r2SCAN run on Ni4GeSi (Pnma) finished: Ni 3d PDOS at EF (states/eV/Ni atom) = 0.21, Ge 4s PDOS at EF (states/eV/Ge atom) = 0.037, Ge 4p PDOS at EF (states/eV/Ge atom) = 0.16, Si 3p PDOS at EF (states/eV/Si atom) = 0.16
r2SCAN run on Ba2MgPd3Sn4 (P-4m2) finished: Ba 5d PDOS at EF (states/eV/Ba atom) = 0.52, Pd 4d PDOS at EF (states/eV/Pd atom) = 0.27, Sn 5s PDOS at EF (states/eV/Sn atom) = 0.051, Sn 5p PDOS at EF (states/eV/Sn atom) = 0.64
r2SCAN run on Al2HfPd3 (P-3m1) finished: Hf 5d PDOS at EF (states/eV/Hf atom) = 0.77, Pd 4d PDOS at EF (states/eV/Pd atom) = 0.21, Al 3p PDOS at EF (states/eV/Al atom) = 0.29
r2SCAN run on Pd2RhSn (I-4m2) finished: Pd 4d PDOS at EF (states/eV/Pd atom) = 0.27, Rh 4d PDOS at EF (states/eV/Rh atom) = 0.59, Sn 5s PDOS at EF (states/eV/Sn atom) = 0.023, Sn 5p PDOS at EF (states/eV/Sn atom) = 0.26
r2SCAN run on AgZn3 (Pmmn) finished: Ag 4d PDOS at EF (states/eV/Ag atom) = 0.036, Zn 3d PDOS at EF (states/eV/Zn atom) = 0.004
r2SCAN run on V5Zn2C3 (R-3m) finished: V 3d PDOS at EF (states/eV/V atom) = 0.86, Zn 3d PDOS at EF (states/eV/Zn atom) = 0.021, C 2p PDOS at EF (states/eV/C atom) = 0.044
r2SCAN run on AuCa2Sn (Amm2) finished: Ca 3d PDOS at EF (states/eV/Ca atom) = 0.27, Au 5d PDOS at EF (states/eV/Au atom) = 0.032, Sn 5s PDOS at EF (states/eV/Sn atom) = 0.016, Sn 5p PDOS at EF (states/eV/Sn atom) = 0.54
r2SCAN+rVV10 run on HfSb3Sc2 (I4/mmm) finished: Sc 3d PDOS at EF (states/eV/Sc atom) = 0.42, Hf 5d PDOS at EF (states/eV/Hf atom) = 0.69, Sb 5s PDOS at EF (states/eV/Sb atom) = 0.005, Sb 5p PDOS at EF (states/eV/Sb atom) = 0.095
r2SCAN run on FeRhSnTi (F-43m) finished: Ti 3d PDOS at EF (states/eV/Ti atom) = 0.36, Fe 3d PDOS at EF (states/eV/Fe atom) = 0.50, Rh 4d PDOS at EF (states/eV/Rh atom) = 0.26, Sn 5s PDOS at EF (states/eV/Sn atom) = 0.013, Sn 5p PDOS at EF (states/eV/Sn atom) = 0.14
r2SCAN run on Hf2Pt9Bi (P4/mmm) finished: Hf 5d PDOS at EF (states/eV/Hf atom) = 0.19, Pt 5d PDOS at EF (states/eV/Pt atom) = 0.19, Bi 6s PDOS at EF (states/eV/Bi atom) = 0.087, Bi 6p PDOS at EF (states/eV/Bi atom) = 0.74
r2SCAN run on Ag3O12Ti4Y (Im-3) finished: Ag 4d PDOS at EF (states/eV/Ag atom) = 0.70, Y 4d PDOS at EF (states/eV/Y atom) = 0.020, Ti 3d PDOS at EF (states/eV/Ti atom) = 0.19, O 2p PDOS at EF (states/eV/O atom) = 0.15
r2SCAN run on Zn2InGa6 (C2/m) finished: Zn 3d PDOS at EF (states/eV/Zn atom) = 0.012, In 5s PDOS at EF (states/eV/In atom) = 0.17, In 5p PDOS at EF (states/eV/In atom) = 0.30, Ga 4s PDOS at EF (states/eV/Ga atom) = 0.085, Ga 4p PDOS at EF (states/eV/Ga atom) = 0.31
r2SCAN run on Zr2Mo (Fd-3m) finished: Zr 4d PDOS at EF (states/eV/Zr atom) = 0.70, Mo 4d PDOS at EF (states/eV/Mo atom) = 0.78
r2SCAN run on Co4MoNi15 (P4/mmm) finished: Mo 4d PDOS at EF (states/eV/Mo atom) = 1.16, Co 3d PDOS at EF (states/eV/Co atom) = 1.54, Ni 3d PDOS at EF (states/eV/Ni atom) = 0.92
r2SCAN run on Mg3NiY10 (P63/mmc) finished: Y 4d PDOS at EF (states/eV/Y atom) = 1.09, Ni 3d PDOS at EF (states/eV/Ni atom) = 0.11
r2SCAN run on Sr3MgIr8 (R3m) finished: Sr 4d PDOS at EF (states/eV/Sr atom) = 0.086, Ir 5d PDOS at EF (states/eV/Ir atom) = 1.02
r2SCAN run on SrZn4 (I4/mmm) finished: Sr 4d PDOS at EF (states/eV/Sr atom) = 0.97, Zn 3d PDOS at EF (states/eV/Zn atom) = 0.007
r2SCAN run on La3Pd2Ru (Cmmm) finished: La 5d PDOS at EF (states/eV/La atom) = 0.55, La 4f PDOS at EF (states/eV/La atom) = 0.068, Ru 4d PDOS at EF (states/eV/Ru atom) = 0.66, Pd 4d PDOS at EF (states/eV/Pd atom) = 0.15
r2SCAN run on Mn8Si (Fmm2) finished: Mn 3d PDOS at EF (states/eV/Mn atom) = 0.55, Si 3p PDOS at EF (states/eV/Si atom) = 0.29
r2SCAN run on Mg5Rh6In (Immm) finished: Rh 4d PDOS at EF (states/eV/Rh atom) = 0.54, In 5s PDOS at EF (states/eV/In atom) = 0.075, In 5p PDOS at EF (states/eV/In atom) = 0.38
r2SCAN+rVV10 run on La4Sb3 (I-43d) finished: La 5d PDOS at EF (states/eV/La atom) = 1.58, La 4f PDOS at EF (states/eV/La atom) = 0.16, Sb 5s PDOS at EF (states/eV/Sb atom) = 0.010, Sb 5p PDOS at EF (states/eV/Sb atom) = 0.17
r2SCAN run on IrLa2Zn2 (C2/m) finished: La 5d PDOS at EF (states/eV/La atom) = 0.96, La 4f PDOS at EF (states/eV/La atom) = 0.10, Ir 5d PDOS at EF (states/eV/Ir atom) = 0.25, Zn 3d PDOS at EF (states/eV/Zn atom) = 0.010
r2SCAN run on CoPtTi2 (P4/mmm) finished: Ti 3d PDOS at EF (states/eV/Ti atom) = 0.86, Co 3d PDOS at EF (states/eV/Co atom) = 0.26, Pt 5d PDOS at EF (states/eV/Pt atom) = 0.15
r2SCAN run on Au3Ge4InLa2 (P-4m2) finished: Ge 4p PDOS at EF (states/eV/Ge atom) = 0.30
r2SCAN run on Ag2La8Pt (C2/m) finished: La 5d PDOS at EF (states/eV/La atom) = 0.82, La 4f PDOS at EF (states/eV/La atom) = 0.099, Pt 5d PDOS at EF (states/eV/Pt atom) = 0.17, Ag 4d PDOS at EF (states/eV/Ag atom) = 0.040
r2SCAN run on ordered Cu3Sn0.5Si0.5 (Pmm2) finished: Cu 3d PDOS at EF (states/eV/Cu atom) = 0.086, Sn 5s PDOS at EF (states/eV/Sn atom) = 0.054, Sn 5p PDOS at EF (states/eV/Sn atom) = 0.41, Si 3p PDOS at EF (states/eV/Si atom) = 0.39
r2SCAN run on FeCrGeSe4 (P4122) finished: Fe 3d PDOS at EF (states/eV/Fe atom) = 0.35, Cr 3d PDOS at EF (states/eV/Cr atom) = 0.11, Ge 4s PDOS at EF (states/eV/Ge atom) = 0.18, Ge 4p PDOS at EF (states/eV/Ge atom) = 0.013, Se 4p PDOS at EF (states/eV/Se atom) = 0.12
r2SCAN run on In4Pd2Rh (I4/mmm) finished: Rh 4d PDOS at EF (states/eV/Rh atom) = 0.99, Pd 4d PDOS at EF (states/eV/Pd atom) = 0.26, In 5s PDOS at EF (states/eV/In atom) = 0.076, In 5p PDOS at EF (states/eV/In atom) = 0.39
r2SCAN run on Al3Au8Ca3 (C2/m) finished: Ca 3d PDOS at EF (states/eV/Ca atom) = 0.36, Au 5d PDOS at EF (states/eV/Au atom) = 0.075, Al 3p PDOS at EF (states/eV/Al atom) = 0.56
r2SCAN run on BaAu4Ga4 (P42/nmc) finished: Ba 5d PDOS at EF (states/eV/Ba atom) = 0.55, Au 5d PDOS at EF (states/eV/Au atom) = 0.099, Ga 4s PDOS at EF (states/eV/Ga atom) = 0.090, Ga 4p PDOS at EF (states/eV/Ga atom) = 0.48
r2SCAN run on RuSb2U (P4/nmm) finished: U 6d PDOS at EF (states/eV/U atom) = 0.37, U 5f PDOS at EF (states/eV/U atom) = 1.26, Ru 4d PDOS at EF (states/eV/Ru atom) = 0.52, Sb 5s PDOS at EF (states/eV/Sb atom) = 0.019, Sb 5p PDOS at EF (states/eV/Sb atom) = 0.23
r2SCAN run on Ga2SbY (P4/mmm) finished: Y 4d PDOS at EF (states/eV/Y atom) = 0.32, Ga 4s PDOS at EF (states/eV/Ga atom) = 0.057, Ga 4p PDOS at EF (states/eV/Ga atom) = 0.21, Sb 5s PDOS at EF (states/eV/Sb atom) = 0.035, Sb 5p PDOS at EF (states/eV/Sb atom) = 0.18